Simulation summary

Cu5InGe in #123 by DFT (r2SCAN) => resistivity times mean free path along worst axis 10.4 ×10⁻¹⁶ Ω m²
ordered Hf0.25Zr0.75Zn in #123 by DFT (r2SCAN) => field gradient Vzz (Hf) 1.48 ×10²¹ V/m², field gradient's asymmetry (Hf) 0.00, quadrupole coupling size (Hf) 121 MHz, highest NQR line (Hf) 25.9 MHz
CaFe2Ge3 in #63 by DFT (r2SCAN) => mean Bader basin volume (Ca) 14.1 Å³, mean Bader basin volume (Fe) 13.2 Å³, mean Bader basin volume (Ge) 20.1 Å³
C10H10AuN2O2S8 in #14 by r2SCAN+rVV10 => volume 13 Å³/atom
RbNpO3 in #221 by r2SCAN+U => volume 16 Å³/atom
Ba5As2O2 in #46 by hybrid DFT (HSE06) => theoretical least direct gap 1.83 eV, theoretical band gap with spin-orbit coupling 1.72 eV
Na2Er2HfS6 in #12 by hybrid DFT (HSE06) (remark: 4f levels left out) => theoretical least direct gap 3.29 eV, theoretical band gap with spin-orbit coupling 2.83 eV, theoretical least direct gap with spin-orbit coupling 3.27 eV
BaYAlSe4 in #11 by r2SCAN + spin-orbit coupling => valence spin splitting 0.00 meV, valence spin splitting coefficient α 0.00 eV Å, conduction spin splitting 0.00 meV, conduction spin splitting coefficient α 0.00 eV Å